According to r²SCAN, Ga7AlP8 (space group F-43m) has an α_V/3 at 1000 K of 6.2 ppm/°C and an α_V/3 at 1300 K of 6.3 ppm/°C.